Calculated properties

SnSc$_{8}$Ge$_{3}$Se$_{4}$ (#166)
functional: PBEsol
DOS within ~0.4 eV of E$_{F}$: 0.322 states/eV per atom
energy of mixing ΔE$_{mix}$ (reference states: Sc$_{2}$GeSe and Sc$_{2}$SnSe, both in space group R$\bar{3}$m): 14.12 meV/atom